Calculated properties

We ran PET-MAD-S 1.6 (machine-learned potential) on SrPd [No. 63] and found that its E_form is -0.62 eV/atom.